First-principles data

Task: estimate the EAM (force field) result for TaPd$_{2}$Au (#139) (remark: doubtful: it relaxed to a cell whose proportions differ from the given one's by over 8%; without LO-TO splitting).
Answer: highest-frequency Γ mode without LO–TO splitting 173 1/cm